{"formula": "a shorted capacitor of tetragonal (P4mm) PbZr0.5Ti0.5O3 (001) between Al(001) electrodes", "case": "16 cation planes thick, ending in (Zr,Ti)O2 below and PbO above, ordered alloy, fcc Al strained to fit the film, abrupt single-domain model, polarized away from the top interface", "xc": "RPBE on r2SCAN+rVV10 geometries", "remark": "not checked against measurements", "out-of-plane electric field Ez inside the film (negative if antiparallel to P) [MV/cm]": -1.8}
{"formula": "orthorhombic (Pca2_1) ZrO2(001) ferroelectric capacitor with Ti(0001) electrodes at zero bias", "case": "8-cation-layer monodomain film, sharp interfaces, hcp Ti electrodes strained to the film lattice, P referenced to cubic fluorite", "xc": "r2SCAN+rVV10", "remark": "not checked against measurements; the film became distorted at an interface", "out-of-plane electric field Ez inside the film (negative if antiparallel to P) [MV/cm]": -1.9}
{"formula": "orthorhombic (Pca2_1) Hf0.5Zr0.5O2(001) ferroelectric capacitor with Ni(111) electrodes at zero bias", "case": "8-cation-plane slab with ordered cations, fcc Ni epitaxially strained to the slab, atomically abrupt contacts, no domain walls, zero of polarization at cubic fluorite", "xc": "LDA on r2SCAN+rVV10 geometries", "remark": "not checked against measurements", "out-of-plane electric field Ez inside the film (negative if antiparallel to P) [MV/cm]": 3.8}
{"formula": "a shorted capacitor of polar (Pca21) Hf0.5Zr0.5O2 (001) between W(110) electrodes", "case": "8 cation planes thick, ordered alloy, bcc W strained to fit the film, abrupt single-domain model, polarization counted from cubic fluorite, with Zr in place of all the outermost cations at its top interface, polarized toward the top interface", "xc": "RPBE on r2SCAN+rVV10 geometries", "remark": "not checked against measurements", "out-of-plane electric field Ez inside the film (negative if antiparallel to P) [MV/cm]": 3.0}
{"formula": "short-circuited metal-ferroelectric-metal capacitor with (001)-oriented Pca21 Hf0.5Zr0.5O2 and CoSi2(110) electrodes", "case": "ordered-alloy film of 8 cation layers, fluorite-structure CoSi2 strained to the film lattice, monodomain with sharp interfaces, polarization relative to the cubic fluorite phase", "xc": "RPBE on r2SCAN+rVV10 geometries", "remark": "not checked against measurements", "out-of-plane electric field Ez inside the film (negative if antiparallel to P) [MV/cm]": 2.4}
{"formula": "a shorted capacitor of polar (Pca21) HfO2 (001) between W(110) electrodes", "case": "8 cation planes thick, bcc W strained to fit the film, abrupt single-domain model, polarization counted from cubic fluorite, with 1/2 O removed for each outermost cation at its top interface, polarized toward the top interface", "xc": "PBEsol on r2SCAN+rVV10 geometries", "remark": "not checked against measurements", "out-of-plane electric field Ez inside the film (negative if antiparallel to P) [MV/cm]": -1.2}
{"formula": "a shorted capacitor of wurtzite AlN (0001) between TaC(110) electrodes", "case": "8 cation planes thick, rock-salt TaC strained to fit the film, abrupt single-domain model", "xc": "r2SCAN+rVV10", "remark": "not checked against measurements; an electrode reconstructed", "out-of-plane electric field Ez inside the film (negative if antiparallel to P) [MV/cm]": -0.6}
{"formula": "a shorted capacitor of polar (Pca21) HfO2 (111) between Ru(0001) electrodes", "case": "6 cation planes thick, hcp Ru strained to fit the film, abrupt single-domain model, polarization counted from cubic fluorite, with 1/2 O removed for each outermost cation at its top interface, polarized away from the top interface", "xc": "r2SCAN+rVV10", "remark": "not checked against measurements", "out-of-plane electric field Ez inside the film (negative if antiparallel to P) [MV/cm]": 2.6}